Calculated properties

Task: estimate the WC result for the neutral O interstitial in AlZn [P4/nmm, tetragonal] (Al-rich case, periodic cell with 32 atoms) (remark: doubtful: it includes the strain energy of another functional's geometry).
Answer: defect formation energy -3.59 eV

Q: What does r²SCAN give for a neutral Br vacancy in Ag$_{3}$BrI$_{2}$ [Cm, monoclinic] (30-atom cell, μ$_{i}$ = μ$_{i}$(pure element))?
A: The defect formation energy is 2.87 eV.

Task: estimate the PET-OMat-S (machine-learned potential) result for a neutral Cr vacancy in CrPd2Au [P4/mmm] (32-atom cell, from the pure elements).
Answer: defect formation energy 1.02 eV

Q: What does HSE give for a neutral Rh vacancy in IrRhIn2 [P4/mmm] (32-atom cell, from the pure elements) (remark: doubtful: it includes the strain energy of another functional's geometry)?
A: The defect formation energy is 0.80 eV.

Q: What does HSE give for a neutral Ti vacancy in Ta$_{2}$WTi$_{2}$C$_{5}$ [R$\bar{3}$m, rhombohedral] (40-atom cell, μ$_{i}$ = μ$_{i}$(pure element)) (remark: doubtful: it includes the strain energy of another functional's geometry)?
A: The defect formation energy is 6.28 eV.

Task: estimate the r²SCAN result for a neutral Zn vacancy (site 4 of 8) in Zn2SeTe [P3m1] (48-atom cell, from the pure elements).
Answer: defect formation energy 3.47 eV

Task: estimate the PET-OMAD-S (machine-learned potential) result for a neutral Ba-on-In antisite (site 1 of 3) in BaAg6In6 [C2/m] (26-atom cell, from the pure elements).
Answer: defect formation energy 0.46 eV

Task: estimate the r²SCAN result for a neutral N vacancy (site 3 of 6) in MoW$_{5}$N$_{6}$ [P3m1, trigonal] (48-atom cell, μ$_{i}$ = μ$_{i}$(pure element)).
Answer: defect formation energy 1.62 eV

Task: estimate the PET-OMat-S (machine-learned potential) result for a neutral Ta-on-Al antisite (site 2 of 2) in Al2TaNbO8 [C2] (24-atom cell, from the pure elements).
Answer: defect formation energy 2.64 eV

Task: estimate the PBEsol+D3(BJ) result for a neutral S vacancy in ordered SnS$_{0.75}$SeTe$_{0.25}$ [R3m, rhombohedral] (24-atom cell, μ$_{i}$ = μ$_{i}$(pure element)) (remark: doubtful: it includes the strain energy of another functional's geometry).
Answer: defect formation energy 1.84 eV

Task: estimate the AM05 result for a neutral C vacancy (site 2 of 4) in Ge2Si3C2 [Cm] (42-atom cell, from the pure elements) (remark: doubtful: it includes the strain energy of another functional's geometry).
Answer: defect formation energy -0.79 eV

Task: estimate the PET-MAD-S 1.6 (machine-learned potential) result for a neutral Ca vacancy in Ag$_{3}$MgCa$_{4}$ [P4/mmm, tetragonal] (32-atom cell, μ$_{i}$ = μ$_{i}$(pure element)).
Answer: defect formation energy 0.76 eV

Q: What does r²SCAN give for a neutral Ti vacancy in TiTaNi2Si2 [Amm2] (24-atom cell, from the pure elements)?
A: The defect formation energy is 2.93 eV.

Q: What does r²SCAN give for a neutral Pd vacancy (12-fold site) in GaPd$_{5}$Zr [P4/mmm, tetragonal] (28-atom cell, μ$_{i}$ = μ$_{i}$(pure element))?
A: The defect formation energy is 2.10 eV.

Q: What does r²SCAN give for a neutral Mn-on-Zr antisite in ZrNbMn4 [F-43m] (24-atom cell, from the pure elements)?
A: The defect formation energy is 1.11 eV.

Q: What does mBEEF give for a neutral Sb vacancy (site 5 of 6) in InGaAl4Sb6 [P1] (24-atom cell, from the pure elements) (remark: doubtful: it includes the strain energy of another functional's geometry)?
A: The defect formation energy is 3.43 eV.